Computed values

r2SCAN shifted to the HSE06 gap gives Li₂HoSbS₄ (P2/m) a refractive index n (λ → ∞) of 2.79, an ion-clamped dielectric constant of 7.78, a refractive index at 589 nm of 3.10, a birefringence in the long-wavelength limit of 0.196, a double refraction for 589 nm light of 0.297 and a direct optical absorption onset E_onset at 1 μm⁻¹ of 2.50 eV. r2SCAN shifted to the HSE06 gap gives Ba2Sc2O5 (C2/c) a refractive index n (λ → ∞) of 1.89, an ion-clamped dielectric constant of 3.57, a refractive index at 589 nm of 1.93, a birefringence in the long-wavelength limit of 0.066, a double refraction for 589 nm light of 0.068 and an Abbe number (νd) of 35.